Computed values

| Crystal | Space group | Theory | Remark | Heat of formation [eV atom⁻¹] |
|---|---|---|---|---|
| NbRh | P4/mmm | PBEsol | - | -0.43 |
| TiTaNb$_{2}$ | Fm$\bar{3}$m | WC | doubtful: it includes the strain energy of another functional's geometry | 0.04 |
| Li$_{2}$GeN$_{2}$ | I4/mmm | PET-MAD-S 1.6 (machine-learned potential) | - | -0.22 |
| AlGaN2 | I-42d | vdW-DF-C09 | doubtful: it includes the strain energy of another functional's geometry | -1.24 |
| MoWC | Pmn2$_{1}$ | revPBE | doubtful: it includes the strain energy of another functional's geometry | -0.11 |
| Sc$_{2}$PC$_{2}$ | I4/mmm | PBE | - | -0.48 |
| ordered InSb$_{0.25}$As$_{0.75}$ | P$\bar{4}$3m | PBEsol | - | -0.15 |
| Zr$_{3}$NbN$_{4}$ | P4/mmm | r²SCAN+D3(BJ)-ATM | - | -1.78 |
| ordered AlAs$_{0.5}$Sb$_{0.5}$ | P$\bar{4}$m2 | PBE | - | -0.32 |
| In2AlP2As | I-4m2 | r2SCAN | - | -0.47 |
| Hf2NbC2N | I4mm | PBEsol | - | -1.24 |
| VTiNbN$_{3}$ | I4mm | PBEsol | - | -1.40 |
| Ta3NbC4 | P4/mmm | PBEsol | - | -0.68 |
| ordered In$_{0.25}$Ga$_{0.75}$Sb | P$\bar{4}$3m | LDA | - | -0.12 |
| WNbC$_{2}$ | P$\bar{6}$m2 | PET-OMAD-S (machine-learned potential) | - | -0.29 |
| AuPd$_{2}$In | P$\bar{3}$m1 | PBE | - | -0.20 |